## Ca2Rh2Ga3Sn [Cm], (010) surface, ending in Ca2Rh2Ga3Sn over Ca2Rh2Ga3Sn
DFT-r2SCAN results
electron work function: 3.78 eV

## NiPt3 [P4/mmm], (100) surface, ending in half a plane of Pt over NiPt
DFT-r2SCAN results
local magnetic moment of the topmost Pt atoms: 0.29 μ_B
local magnetic moment of the topmost Ni atoms: 1.14 μ_B